Relaxed structures from a DFT study of P on Si's site next to P on Si's site in HfSiO4 (I41/amd)

They can include metastable forms and reference structures, such as a clean host or a free molecule. Learned potentials proposed many of the starting structures, and made any amorphous part.

A periodic cell (Hf30O120P2Si28, charge +2), relaxed in HSE06:
180
Lattice="9.8859 3.2953 8.9375 3.2953 -9.8859 -8.9375 -3.2953 9.8859 -8.9375" pbc="T T T"
O -0.01 1.219 -15.978
O 1.207 -3.304 -14.468
O 1.207 0.005 -13.819
Hf 3.293 0.002 -13.403
Si -0.009 3.306 -13.426
O 3.279 -2.083 -12.977
O 3.301 2.085 -12.991
O -0.014 2.093 -12.349
O -0.013 4.516 -12.348
Si 3.285 -3.292 -11.898
Hf 0 0.025 -11.931
Si 3.3 3.297 -11.914
O 2.076 -0.001 -11.501
O 4.506 -0.005 -11.501
O -2.092 6.592 -11.507
O 2.077 -3.3 -10.797
O 4.508 -3.294 -10.832
O 2.084 3.296 -10.842
O 4.514 3.301 -10.836
Si 3.29 -6.585 -10.43
Si 3.291 -0.003 -10.426
Hf 6.589 3.241 -10.413
Hf 0.002 3.303 -10.435
O 6.592 -1.22 -10.02
O -0.002 1.212 -10.026
O 6.592 1.198 -10.013
O -0.004 5.383 -10.02
O 3.297 -7.798 -9.352
O 3.292 -5.375 -9.346
O 3.285 -1.218 -9.348
O 3.296 1.209 -9.35
O 3.294 5.384 -9.348
Hf 3.351 -3.289 -8.92
Si 0 0.012 -8.939
Si 6.591 -0.017 -8.933
Hf 3.29 3.29 -8.938
Si -0.016 6.593 -8.94
O 5.389 -3.299 -8.522
O 1.213 3.305 -8.525
O 5.381 3.287 -8.526
O 7.799 3.289 -8.529
O 1.17 -3.292 -8.441
O 5.389 -6.587 -7.866
O 1.209 0.008 -7.86
O 5.378 -0.009 -7.86
O 7.801 -0.005 -7.856
O -1.219 6.593 -7.855
O 1.201 6.594 -7.863
Hf 3.351 -6.595 -7.467
Si -0.001 3.313 -7.453
Hf 3.239 6.584 -7.466
Si 6.606 -3.298 -7.446
Hf 3.3 0.006 -7.447
Si 6.591 3.283 -7.447
O 3.291 -4.509 -7.041
O 3.296 -2.088 -7.038
O 3.294 2.086 -7.036
O 9.882 2.085 -7.034
O 3.305 4.513 -7.038
O 6.597 -4.51 -6.37
O 6.594 -2.088 -6.366
O -0.001 2.097 -6.373
O 6.592 2.083 -6.36
O -0.001 4.516 -6.365
O 6.592 4.517 -6.388
O -0.006 8.674 -6.366
Si 3.288 -3.298 -5.957
Hf 6.589 -0.008 -5.95
Hf 0.001 0.054 -5.973
Si 3.3 3.299 -5.96
Si 9.882 3.299 -5.962
Hf 6.604 -6.591 -5.949
Hf 6.591 6.54 -5.932
Hf -0.014 6.596 -5.945
O 4.506 -6.586 -5.559
O 2.077 -0.005 -5.55
O 2.083 6.589 -5.554
O 4.513 6.595 -5.588
O 8.668 6.601 -5.588
O 4.507 -0.001 -5.543
O 8.67 -0.011 -5.531
O 2.057 -3.297 -4.9
O 4.497 -3.297 -4.879
O 8.682 -3.297 -4.879
O 2.085 3.301 -4.885
O 4.514 3.296 -4.885
O 8.669 3.301 -4.884
O 2.092 9.879 -4.877
Hf 6.584 -3.298 -4.471
Si 3.291 -0.002 -4.472
Si 9.88 -0.006 -4.461
Hf 0.01 3.31 -4.466
Hf 6.59 3.271 -4.455
Si 3.305 6.587 -4.488
O 6.597 -5.375 -4.052
O -0.006 1.219 -4.062
O 6.595 5.383 -4.07
O 6.592 7.796 -4.097
O 6.603 -1.22 -4.038
O 6.604 1.202 -4.036
O -0.017 5.382 -4.037
O 9.891 -5.383 -3.358
O 3.289 -1.215 -3.396
O 9.884 -1.206 -3.351
O 3.289 1.211 -3.395
O 9.882 1.208 -3.377
O 3.311 5.378 -3.408
O 3.312 7.799 -3.41
Hf 3.302 -3.292 -2.977
Hf 9.886 -3.305 -3.031
Si 6.599 -0.011 -2.959
Hf 3.298 3.293 -2.983
Si 6.596 6.597 -2.987
Hf 3.285 9.871 -2.982
O 5.389 -3.294 -2.569
O 1.203 3.302 -2.571
O 5.384 3.29 -2.566
O 7.807 3.29 -2.564
O 5.383 9.884 -2.569
O 7.829 -3.293 -2.549
O 11.945 -3.289 -2.549
O 1.202 -0.009 -1.915
O 5.38 -0.005 -1.889
O 7.808 -0.011 -1.86
O 5.384 6.599 -1.917
O 7.807 6.602 -1.916
Si 6.598 -3.293 -1.491
Hf 3.281 0.001 -1.499
Hf 9.885 0.051 -1.517
Si 6.594 3.291 -1.486
Hf 3.309 6.585 -1.503
Si 6.588 9.885 -1.479
O 3.289 -2.081 -1.078
O 3.298 2.081 -1.078
O 9.884 2.073 -1.06
O 3.301 4.507 -1.082
O 9.887 -4.457 -0.997
O 9.887 -2.1 -0.972
O 6.595 -2.081 -0.408
O 6.6 2.077 -0.408
O 6.594 4.506 -0.414
O 6.59 8.672 -0.411
O 6.585 11.1 -0.411
P 9.886 -3.291 -0.002
Hf 0.001 -0.005 -0.004
Hf 6.534 0.004 0.018
Si 3.31 3.295 -0.006
Hf 6.596 6.59 -0.005
O 2.076 0.003 0.411
O 4.496 -0.004 0.418
O 4.514 6.588 0.407
O 8.675 6.596 0.408
O 8.714 0.003 0.497
O 8.716 -3.299 0.993
O 11.057 -3.299 0.993
O 4.514 3.292 1.079
O 8.677 3.301 1.082
Si 3.28 0 1.496
P 9.885 -0.005 1.492
Hf 6.59 3.3 1.494
Hf 6.585 9.886 1.495
O 6.593 -1.216 1.897
O 6.589 1.207 1.904
O 6.596 5.377 1.901
O 6.591 7.804 1.901
O 9.885 -1.195 2.461
O 9.884 1.162 2.487
O 3.292 1.214 2.568
Si 6.595 -0.005 2.982
Si 6.593 6.591 2.968
O 5.388 3.304 3.404
O 7.811 3.298 3.401
O 7.827 -0.007 4.039
O 7.798 6.593 4.059
Hf 9.885 0.01 4.521
Si 6.599 3.295 4.482
O 9.881 2.088 4.848
O 6.596 2.076 5.552
Si 9.877 3.295 5.945
O 8.665 3.292 7.026

A periodic cell (Hf30O120P2Si28), relaxed in HSE06:
180
Lattice="9.8859 3.2953 8.9375 3.2953 -9.8859 -8.9375 -3.2953 9.8859 -8.9375" pbc="T T T"
O 0.016 1.22 -15.967
Si 0.01 0.002 -14.9
O 1.208 -3.307 -14.489
O 1.22 0.011 -13.817
Hf 3.305 -0.074 -13.382
Si 0.014 3.295 -13.406
O 3.271 -2.109 -12.984
O 3.302 2.113 -12.912
O 0.006 2.087 -12.327
O 0.004 4.507 -12.329
Si 3.291 -3.322 -11.905
P 3.301 3.29 -11.922
O 2.086 -0.005 -11.5
O 4.503 -0.014 -11.485
O -2.077 6.583 -11.496
O 2.116 3.302 -10.944
O 4.453 3.273 -10.918
O 2.085 -3.302 -10.829
O 4.504 -3.303 -10.83
Hf 6.637 3.418 -10.553
Si 3.301 -6.591 -10.422
Si 3.29 0.008 -10.413
Hf -0.038 3.295 -10.442
O 6.587 1.222 -10.06
O 6.591 -1.217 -9.986
O 0.016 1.22 -10.022
O 0.013 5.37 -10.013
O 3.278 1.237 -9.356
O 3.296 5.366 -9.358
O 3.294 -7.799 -9.341
O 3.308 -5.38 -9.34
O 3.296 -1.201 -9.335
Si 0.013 0.002 -8.952
Si 6.59 0.043 -8.953
Hf 3.29 -3.295 -8.926
Hf 3.311 3.32 -8.887
Hf 9.881 3.293 -8.935
Si 0.004 6.586 -8.935
O 1.209 3.293 -8.564
O 5.362 3.309 -8.553
O 1.226 -3.276 -8.51
O 5.38 -3.314 -8.504
O 7.821 3.317 -8.525
O 5.39 -6.605 -7.852
O 1.214 -0.009 -7.863
O 5.377 0.031 -7.871
O 7.801 0.024 -7.869
O -1.212 6.569 -7.863
O 1.212 6.601 -7.854
Si 0.007 3.286 -7.463
Si 6.586 3.318 -7.489
Hf 3.285 -6.591 -7.446
Si 6.59 -3.305 -7.425
Hf 3.298 0.005 -7.446
Hf 3.291 6.695 -7.4
O 3.311 -4.51 -7.023
O 3.312 -2.079 -7.025
O 3.279 2.105 -7.037
O 9.899 2.082 -7.033
O 3.279 4.537 -7.029
O 6.588 -2.079 -6.366
O 0.002 2.069 -6.392
O 6.58 2.105 -6.4
O 0.013 4.496 -6.386
O 6.576 4.525 -6.394
O -0.032 8.659 -6.369
O 6.6 -4.518 -6.334
Hf 6.594 -6.602 -6
Si 3.309 -3.294 -5.95
Hf 0.002 -0.009 -5.96
Hf 6.592 0.024 -5.978
Si 3.28 3.32 -5.958
Hf -0.008 6.572 -5.963
Hf 6.59 6.606 -5.944
O 4.504 0.01 -5.555
O 8.67 0.003 -5.552
O 4.541 -6.595 -5.527
O 2.079 -0.009 -5.55
O 2.074 6.61 -5.527
O 4.502 6.608 -5.516
O 8.692 6.587 -5.542
O 2.094 -3.289 -4.878
O 4.524 -3.304 -4.874
O 8.656 -3.311 -4.885
O 2.07 3.295 -4.883
O 4.499 3.304 -4.897
O 8.676 3.302 -4.901
O 2.043 9.748 -4.848
Si 3.295 -0.002 -4.473
Si 9.882 -0.011 -4.467
Hf -0.02 3.283 -4.466
Hf 6.587 3.309 -4.511
Si 3.285 6.587 -4.451
Hf 6.608 -3.241 -4.439
O 6.581 -1.193 -4.067
O -0.001 1.198 -4.076
O 6.586 1.228 -4.073
O 0.004 5.364 -4.055
O 6.587 5.383 -4.059
O 6.603 -5.427 -3.98
O 6.612 7.798 -4.045
O 3.3 -1.215 -3.399
O 9.882 -1.204 -3.389
O 3.293 1.212 -3.402
O 9.89 1.224 -3.413
O 3.283 5.363 -3.391
O 3.285 7.764 -3.337
O 9.889 -5.309 -3.23
Hf 3.293 -3.29 -2.98
Si 0.007 -0.005 -2.989
Si 6.585 0.022 -2.988
Hf 3.287 3.289 -2.995
Hf 9.886 3.287 -2.993
Si 6.584 6.587 -2.975
Hf 9.888 -3.393 -2.947
Hf 3.302 9.809 -2.939
O 5.374 -3.288 -2.556
O 7.783 -3.266 -2.555
O 11.982 -3.289 -2.559
O 1.218 3.283 -2.56
O 5.37 3.324 -2.607
O 7.807 3.329 -2.607
O 5.384 9.874 -2.544
O 1.223 0.002 -1.915
O 5.368 0.003 -1.92
O 7.799 0.011 -1.92
O 5.375 6.593 -1.895
O 7.8 6.592 -1.901
Si 6.588 3.322 -1.551
Si 6.583 -3.294 -1.471
Hf 3.295 -0.004 -1.486
Hf 9.881 -0.015 -1.507
Hf 3.288 6.575 -1.469
Si 6.601 9.886 -1.479
O 3.288 -2.089 -1.075
O 3.304 2.079 -1.082
O 9.883 2.089 -1.09
O 3.287 4.502 -1.078
O 9.868 -4.48 -0.956
O 9.892 -2.054 -1.046
O 6.587 2.112 -0.491
O 6.59 4.528 -0.458
O 6.578 -2.086 -0.386
O 6.594 8.671 -0.403
O 6.609 11.095 -0.404
Si 9.877 -3.236 0.049
Hf 6.592 -0.002 -0.006
Si 3.29 3.289 -0.013
Hf 6.581 6.608 0.015
O 2.078 0.017 0.425
O 4.49 -0.011 0.404
O 8.687 -0.009 0.394
O 4.504 6.569 0.431
O 8.672 6.585 0.405
O 11.1 -3.25 1.113
O 8.663 -3.226 1.123
O 4.502 3.314 1.067
O 8.679 3.32 1.056
Hf 6.603 3.323 1.362
Si 3.294 -0.009 1.498
Si 9.885 0 1.485
Hf 6.59 9.881 1.499
O 6.587 1.222 1.702
O 6.582 -1.113 1.946
O 6.585 5.359 1.893
O 6.58 7.782 1.912
O 9.915 -1.204 2.573
O 3.324 1.201 2.597
O 9.854 1.214 2.562
Si 6.586 0.205 3.038
Si 6.585 6.559 2.993
O 5.391 3.168 3.407
O 7.754 3.176 3.381
P 6.583 2.305 3.994
O 7.812 6.578 4.043
O 7.831 -0.138 4.089
Hf 9.878 -0.016 4.472
O 9.879 2.073 4.877
O 6.592 2.085 5.537
O 8.701 3.278 7.04

A periodic cell (Hf30O120P2Si28, charge -2), relaxed in HSE06:
180
Lattice="9.8859 3.2953 8.9375 3.2953 -9.8859 -8.9375 -3.2953 9.8859 -8.9375" pbc="T T T"
O -0.011 1.221 -16.022
Si -0.005 0.018 -14.927
O 1.136 -3.352 -14.439
O 1.194 0.033 -13.844
Hf 3.292 -0.136 -13.433
Si -0.008 3.308 -13.405
O 3.26 -2.05 -13.146
O 3.297 2.083 -13
O -0.01 2.099 -12.326
O 0.004 4.519 -12.326
Hf 0.014 0.023 -11.936
Si 3.293 3.276 -11.92
P 2.215 -4.852 -11.627
O 2.064 0.002 -11.506
O 4.51 -0.01 -11.504
O -2.081 6.58 -11.504
O 1.989 -3.483 -10.87
O 2.08 3.29 -10.839
O 4.501 3.279 -10.834
O 4.553 -3.352 -10.646
P 3.231 -6.469 -10.524
Hf 6.582 3.312 -10.453
Si 3.288 -0.017 -10.45
Hf -0.002 3.316 -10.426
O 6.587 -1.202 -10.01
O -0.005 1.228 -10.01
O 6.58 1.225 -10.017
O -0.006 5.393 -10.002
O 3.298 -7.693 -9.423
O 3.259 -1.21 -9.355
O 3.293 1.201 -9.365
O 3.309 5.374 -9.346
O 3.407 -5.459 -9.248
Hf 3.407 -3.287 -9.028
Si -0.003 0.01 -8.948
Si 6.588 0.01 -8.947
Hf 3.299 3.285 -8.947
Si -0.011 6.6 -8.902
O 1.219 -3.281 -8.555
O 1.218 3.305 -8.536
O 5.376 3.294 -8.528
O 7.804 3.315 -8.54
O 5.406 -3.28 -8.383
O 1.21 -0.011 -7.875
O 5.377 -0.005 -7.863
O 7.801 0.009 -7.879
O 1.227 6.594 -7.871
O 5.406 -6.617 -7.824
O -1.235 6.587 -7.844
Hf 3.294 -0.023 -7.464
Si 0.007 3.319 -7.462
Si 6.593 3.301 -7.461
Hf 3.309 -6.578 -7.447
Si 6.655 -3.3 -7.386
Hf 3.259 6.576 -7.43
O 9.897 2.101 -7.062
O 3.305 -4.515 -7.014
O 3.32 -2.064 -7.016
O 3.3 2.068 -7.038
O 3.303 4.489 -7.031
O -0.03 8.665 -6.486
O 0.015 2.048 -6.437
O 6.587 2.09 -6.386
O 6.585 4.509 -6.38
O 6.654 -4.517 -6.32
O 6.663 -2.076 -6.324
O 0.038 4.479 -6.344
Si 3.321 -3.292 -5.963
Hf 6.578 0.003 -5.968
Si 3.317 3.277 -5.959
Hf 6.576 6.585 -5.955
Hf 6.597 -6.617 -5.927
Hf -0.041 6.664 -5.783
O 2.09 -0.025 -5.567
O 8.626 0.107 -5.59
O 4.504 -6.589 -5.533
O 4.509 0.015 -5.539
O 2.069 6.531 -5.53
O 4.489 6.585 -5.525
O 8.66 6.589 -5.532
O 2.101 -3.296 -4.881
O 4.53 -3.287 -4.872
O 8.711 -3.298 -4.868
O 2.109 3.255 -4.874
O 4.523 3.288 -4.881
O 8.664 3.321 -4.914
O 2.093 9.879 -4.888
Hf 0.049 3.138 -4.574
Si 3.289 0 -4.476
Si 9.782 0.045 -4.46
Hf 6.597 3.3 -4.475
Hf 6.633 -3.296 -4.431
Si 3.268 6.573 -4.443
O 0.082 1.101 -4.158
O 6.579 1.226 -4.051
O 6.584 5.371 -4.052
O 6.586 7.789 -4.057
O 6.591 -5.375 -4.029
O 6.573 -1.197 -4.043
O -0.163 5.166 -3.987
O 9.875 -5.389 -3.39
O 3.283 -1.211 -3.397
O 9.519 -1.129 -3.391
O 3.282 1.214 -3.4
O 9.853 1.26 -3.393
O 3.292 5.349 -3.383
O 3.282 7.796 -3.388
Hf 3.307 -3.29 -2.971
Hf 10.002 -3.225 -2.982
Si 6.56 0.014 -2.977
Si 6.578 6.582 -2.969
Hf 3.28 9.864 -2.98
Hf 3.31 3.305 -2.946
O 12.061 -3.948 -2.571
O 7.82 -3.283 -2.559
O 5.383 3.293 -2.561
O 7.807 3.3 -2.571
O 5.377 9.875 -2.567
O 5.385 -3.29 -2.545
O 1.211 3.244 -2.508
O 1.2 0.007 -1.929
O 5.341 0.001 -1.914
O 7.733 0.06 -1.856
O 5.387 6.584 -1.889
O 7.812 6.596 -1.915
Si 6.615 -3.294 -1.483
Hf 3.28 0.002 -1.501
Hf 9.796 0.032 -1.467
Si 6.6 3.298 -1.488
Hf 3.168 6.587 -1.452
Si 6.588 9.894 -1.492
O 9.86 -4.509 -1.062
O 3.273 -2.075 -1.06
O 3.314 2.079 -1.072
O 9.876 2.095 -1.083
O 3.307 4.49 -1.052
O 9.886 -2.078 -1.048
O 6.598 -2.077 -0.41
O 6.584 2.088 -0.409
O 6.612 4.508 -0.414
O 6.591 8.688 -0.411
O 6.595 11.12 -0.429
Si 9.867 -3.306 0.015
Hf -0.01 0.039 -0.049
Hf 6.564 -0.001 0.011
Si 3.303 3.282 0.02
Hf 6.573 6.6 -0.016
O 4.495 0.025 0.386
O 8.666 -0.006 0.428
O 2.065 0.057 0.372
O 8.675 6.616 0.408
O 4.539 6.584 0.451
O 8.657 -3.295 1.093
O 11.088 -3.304 1.082
O 4.528 3.289 1.08
O 8.673 3.275 1.066
Si 3.276 0.03 1.454
Si 9.919 -0.021 1.47
Hf 6.589 3.297 1.493
Hf 6.595 9.895 1.491
O 6.576 -1.22 1.905
O 6.596 1.205 1.902
O 6.613 5.374 1.901
O 6.583 7.806 1.908
O 3.302 1.216 2.543
O 9.904 -1.228 2.554
O 9.901 1.184 2.556
Hf 9.895 3.235 2.945
Si 6.597 -0.008 2.981
Si 6.605 6.587 2.976
O 5.394 3.291 3.387
O 7.815 3.284 3.393
O 7.817 -0.017 4.044
O 7.837 6.562 4.033
Hf 9.897 -0.031 4.465
Si 6.597 3.294 4.472
O 9.882 2.026 4.878
O 6.593 2.07 5.534
Si 9.879 3.256 5.931
O 8.672 3.243 7.009

A periodic cell (Hf30O120P2Si28, charge +2), relaxed in DD-r2SCAN (26.9% exact exchange):
180
Lattice="9.8282 3.2761 8.9057 3.2761 -9.8282 -8.9057 -3.2761 9.8282 -8.9057" pbc="T T T"
O -0.011 1.213 -15.916
O 1.201 -3.285 -14.412
O 1.201 0.005 -13.774
Hf 3.273 0.002 -13.355
Si -0.008 3.286 -13.378
O 3.26 -2.069 -12.926
O 3.281 2.07 -12.94
O -0.015 2.079 -12.309
O -0.013 4.491 -12.307
Si 3.266 -3.273 -11.855
Hf 0 0.023 -11.888
Si 3.28 3.278 -11.871
O 2.062 -0.001 -11.456
O 4.481 -0.006 -11.455
O -2.078 6.553 -11.461
O 2.063 -3.282 -10.763
O 4.482 -3.275 -10.796
O 2.069 3.277 -10.807
O 4.489 3.282 -10.801
Si 3.27 -6.547 -10.392
Si 3.271 -0.003 -10.388
Hf 6.55 3.225 -10.375
Hf 0.001 3.283 -10.397
O 6.553 -1.215 -9.98
O -0.002 1.206 -9.985
O 6.553 1.194 -9.972
O -0.004 5.35 -9.979
O 3.276 -7.754 -9.322
O 3.271 -5.342 -9.316
O 3.264 -1.213 -9.318
O 3.277 1.204 -9.32
O 3.276 5.35 -9.318
Hf 3.328 -3.27 -8.888
Si -0.001 0.011 -8.906
Si 6.552 -0.017 -8.901
Hf 3.271 3.27 -8.906
Si -0.016 6.555 -8.907
O 5.355 -3.28 -8.487
O 1.207 3.285 -8.49
O 5.348 3.27 -8.491
O 7.755 3.272 -8.495
O 1.164 -3.274 -8.406
O 5.355 -6.548 -7.842
O 1.203 0.006 -7.835
O 5.344 -0.01 -7.836
O 7.757 -0.005 -7.831
O -1.214 6.554 -7.831
O 1.196 6.555 -7.839
Hf 3.329 -6.556 -7.439
Si 6.567 -3.279 -7.419
Hf 3.28 0.005 -7.42
Si -0.001 3.292 -7.426
Si 6.552 3.264 -7.42
Hf 3.223 6.546 -7.439
O 3.269 -4.485 -7.011
O 3.275 -2.075 -7.009
O 3.275 2.072 -7.006
O 9.824 2.071 -7.004
O 3.287 4.489 -7.008
O 6.557 -4.485 -6.351
O -0.002 2.082 -6.354
O 6.554 4.494 -6.37
O 6.555 -2.074 -6.347
O 6.553 2.07 -6.341
O -0.002 4.49 -6.347
O -0.006 8.621 -6.347
Hf 0.001 0.051 -5.951
Hf 6.565 -6.553 -5.928
Si 3.268 -3.279 -5.935
Hf 6.55 -0.008 -5.929
Si 3.28 3.279 -5.938
Si 9.824 3.28 -5.94
Hf 6.552 6.504 -5.91
Hf -0.014 6.557 -5.924
O 4.488 6.557 -5.563
O 8.615 6.564 -5.563
O 4.481 -6.547 -5.535
O 2.062 -0.006 -5.526
O 4.482 -0.002 -5.519
O 8.617 -0.011 -5.507
O 2.069 6.551 -5.53
O 2.042 -3.279 -4.886
O 4.472 -3.278 -4.866
O 8.629 -3.278 -4.865
O 2.071 3.281 -4.871
O 4.489 3.277 -4.871
O 8.616 3.281 -4.87
O 2.078 9.821 -4.863
Hf 6.545 -3.279 -4.455
Si 3.271 -0.002 -4.455
Hf 0.009 3.29 -4.45
Si 3.285 6.549 -4.471
Si 9.823 -0.006 -4.445
Hf 6.552 3.253 -4.439
O 6.556 5.35 -4.052
O 6.553 7.752 -4.077
O 6.558 -5.342 -4.033
O 6.565 -1.215 -4.019
O -0.006 1.214 -4.044
O 6.566 1.196 -4.017
O -0.017 5.349 -4.019
O 9.833 -5.351 -3.35
O 3.269 -1.21 -3.387
O 3.27 1.205 -3.386
O 9.824 1.202 -3.369
O 3.291 5.345 -3.4
O 3.293 7.756 -3.402
O 9.827 -1.201 -3.343
Hf 3.283 -3.274 -2.965
Hf 9.828 -3.286 -3.021
Hf 3.278 3.274 -2.971
Si 6.557 6.558 -2.976
Hf 3.266 9.814 -2.97
Si 6.56 -0.011 -2.949
O 5.356 -3.275 -2.555
O 1.197 3.283 -2.557
O 5.35 3.271 -2.552
O 7.763 3.271 -2.55
O 5.349 9.826 -2.555
O 7.785 -3.274 -2.534
O 11.872 -3.269 -2.535
O 1.197 -0.008 -1.911
O 5.347 -0.005 -1.886
O 7.764 -0.012 -1.857
O 5.35 6.56 -1.914
O 7.762 6.563 -1.913
Si 6.56 -3.274 -1.485
Hf 3.262 0.001 -1.493
Hf 9.827 0.048 -1.511
Si 6.556 3.272 -1.48
Hf 3.289 6.547 -1.497
Si 6.55 9.827 -1.473
O 3.27 -2.067 -1.069
O 3.278 2.067 -1.07
O 9.826 2.058 -1.051
O 3.281 4.483 -1.074
O 9.829 -4.433 -0.989
O 9.828 -2.085 -0.963
O 6.558 -2.068 -0.41
O 6.562 2.063 -0.41
O 6.555 4.481 -0.416
O 6.551 8.62 -0.413
O 6.546 11.036 -0.413
P 9.828 -3.271 -0.002
Hf 6.499 0.004 0.019
Si 3.29 3.276 -0.005
Hf 6.557 6.552 -0.005
O 2.062 0.003 0.414
O 4.472 -0.004 0.421
O 4.489 6.55 0.41
O 8.623 6.557 0.411
O 8.661 0.002 0.5
O 8.663 -3.279 0.986
O 10.994 -3.278 0.986
O 4.489 3.273 1.071
O 8.625 3.28 1.074
Si 3.261 0 1.49
P 9.827 -0.005 1.487
Hf 6.551 3.281 1.489
Hf 6.547 9.828 1.49
O 6.557 -1.211 1.895
O 6.551 1.202 1.902
O 6.558 5.344 1.898
O 6.552 7.76 1.898
O 9.827 -1.191 2.448
O 9.827 1.157 2.474
O 3.273 1.209 2.555
Si 6.557 -0.005 2.972
Si 6.554 6.553 2.958
O 5.354 3.284 3.396
O 7.767 3.278 3.394
O 7.783 -0.007 4.02
O 7.754 6.554 4.04
Hf 9.827 0.01 4.506
Si 6.56 3.275 4.466
O 9.823 2.074 4.835
O 6.557 2.062 5.529
Si 9.82 3.276 5.925
O 8.613 3.274 6.997
Hf 9.829 3.271 8.902

A periodic cell (Hf30O120P2Si28), relaxed in DD-r2SCAN (26.9% exact exchange):
180
Lattice="9.8282 3.2761 8.9057 3.2761 -9.8282 -8.9057 -3.2761 9.8282 -8.9057" pbc="T T T"
O 0.017 1.209 -15.906
Si 0.011 -0.004 -14.847
O 1.203 -3.295 -14.433
O 1.215 0.007 -13.772
Si 0.014 3.27 -13.358
Hf 3.286 -0.076 -13.335
O 3.252 -2.1 -12.933
O 3.284 2.093 -12.862
O 0.006 2.067 -12.288
O 0.004 4.476 -12.289
Si 3.272 -3.307 -11.863
P 3.282 3.265 -11.879
O 2.072 -0.009 -11.455
O -2.063 6.539 -11.451
O 4.479 -0.017 -11.44
O 4.427 3.246 -10.881
O 2.101 3.276 -10.91
O 2.072 -3.288 -10.794
O 4.48 -3.289 -10.795
Hf 6.596 3.387 -10.515
Si 3.281 -6.557 -10.385
Si 3.271 0.003 -10.376
Hf -0.035 3.27 -10.405
O 0.017 1.208 -9.983
O 6.549 1.213 -10.018
O 0.014 5.332 -9.973
O 6.552 -1.215 -9.947
O 3.276 -7.761 -9.312
O 3.289 -5.352 -9.311
O 3.277 -1.201 -9.306
O 3.258 1.227 -9.327
O 3.277 5.327 -9.331
Hf 3.272 -3.281 -8.895
Si 0.014 -0.004 -8.92
Si 6.552 0.038 -8.92
Hf 3.291 3.295 -8.856
Si 0.005 6.541 -8.903
O 1.221 -3.262 -8.476
O 5.347 -3.301 -8.47
O 1.204 3.268 -8.53
O 5.33 3.283 -8.52
O 7.777 3.291 -8.491
O 5.357 -6.572 -7.828
O 1.209 -0.015 -7.838
O 5.345 0.026 -7.847
O 7.758 0.018 -7.845
O -1.205 6.525 -7.839
O 1.208 6.557 -7.83
Si 6.548 3.292 -7.462
Hf 3.267 -6.558 -7.421
Si 6.552 -3.291 -7.399
Hf 3.279 0 -7.419
Si 0.007 3.262 -7.437
Hf 3.273 6.651 -7.373
O 3.292 -4.491 -6.994
O 3.294 -2.071 -6.996
O 3.26 2.086 -7.008
O 9.842 2.062 -7.003
O 3.261 4.508 -7.001
O 0.003 2.05 -6.373
O 6.542 2.085 -6.38
O 0.014 4.466 -6.367
O 6.538 4.494 -6.376
O 6.562 -4.498 -6.315
O 6.549 -2.071 -6.347
O -0.032 8.602 -6.35
Hf 6.557 -6.567 -5.977
Hf 6.554 0.017 -5.956
Si 3.29 -3.281 -5.929
Si 3.261 3.297 -5.938
Hf -0.007 6.529 -5.941
Hf 6.552 6.562 -5.924
O 4.517 -6.563 -5.502
O 2.065 -0.014 -5.526
O 4.48 0.005 -5.531
O 8.618 -0.004 -5.528
O 8.64 6.542 -5.519
O 2.061 6.566 -5.503
O 4.479 6.564 -5.492
O 2.08 -3.275 -4.865
O 4.5 -3.292 -4.86
O 8.604 -3.297 -4.873
O 2.057 3.271 -4.869
O 4.475 3.279 -4.884
O 8.624 3.277 -4.887
O 2.031 9.684 -4.834
Si 3.276 -0.007 -4.457
Si 9.825 -0.018 -4.452
Hf -0.019 3.259 -4.45
Hf 6.549 3.284 -4.495
Hf 6.57 -3.231 -4.423
Si 3.267 6.544 -4.435
O 0 1.187 -4.056
O 6.548 1.217 -4.054
O 6.565 -5.399 -3.961
O 6.542 -1.193 -4.049
O 0.006 5.326 -4.037
O 6.55 5.344 -4.041
O 6.575 7.749 -4.027
O 3.282 -1.215 -3.391
O 9.825 -1.207 -3.381
O 3.274 1.201 -3.394
O 9.833 1.211 -3.404
O 3.265 5.325 -3.383
O 3.266 7.714 -3.327
O 9.829 -5.288 -3.227
Hf 3.275 -3.276 -2.969
Si 0.006 -0.011 -2.978
Si 6.547 0.016 -2.977
Hf 3.268 3.264 -2.984
Hf 9.829 3.262 -2.982
Si 6.546 6.542 -2.965
Hf 9.831 -3.378 -2.939
Hf 3.283 9.746 -2.929
O 5.338 3.299 -2.594
O 7.764 3.304 -2.594
O 5.342 -3.274 -2.543
O 7.74 -3.252 -2.543
O 11.911 -3.275 -2.546
O 1.213 3.258 -2.546
O 5.351 9.811 -2.531
O 1.218 -0.005 -1.913
O 5.336 -0.004 -1.917
O 7.756 0.005 -1.917
O 5.343 6.549 -1.893
O 7.757 6.547 -1.898
Si 6.546 -3.279 -1.466
Hf 3.276 -0.01 -1.481
Hf 9.824 -0.021 -1.502
Si 6.551 3.297 -1.546
Hf 3.27 6.532 -1.463
Si 6.563 9.823 -1.474
O 3.269 -2.081 -1.067
O 3.286 2.06 -1.074
O 9.825 2.069 -1.082
O 3.269 4.472 -1.07
O 9.81 -4.464 -0.954
O 9.835 -2.048 -1.039
O 6.549 2.091 -0.495
O 6.552 4.497 -0.46
O 6.54 -2.078 -0.389
O 6.556 8.613 -0.406
O 6.573 11.026 -0.406
Si 9.819 -3.226 0.046
Hf 6.554 -0.006 -0.005
Si 3.271 3.264 -0.013
Hf 6.544 6.564 0.014
Hf 6.548 13.096 0.002
O 2.066 0.013 0.427
O 4.466 -0.017 0.406
O 8.635 -0.015 0.396
O 4.48 6.525 0.434
O 8.62 6.54 0.407
O 8.628 3.295 1.049
O 8.611 -3.215 1.113
O 11.037 -3.239 1.103
O 4.478 3.289 1.061
Hf 6.565 3.299 1.357
Si 3.276 -0.014 1.493
Si 9.827 -0.006 1.48
Hf 6.553 9.817 1.494
O 6.55 1.212 1.698
O 6.545 -1.113 1.944
O 6.547 5.32 1.89
O 6.542 7.732 1.908
O 9.794 1.203 2.549
O 9.859 -1.204 2.559
O 3.308 1.19 2.584
Si 6.549 0.202 3.028
Hf 9.83 3.263 2.968
Si 6.547 6.514 2.982
O 5.358 3.148 3.403
O 7.711 3.156 3.376
P 6.546 2.295 3.986
O 7.768 6.535 4.024
O 7.786 -0.146 4.071
Hf 9.822 -0.022 4.456
O 9.82 2.053 4.864
O 6.554 2.066 5.518
O 8.65 3.252 7.013
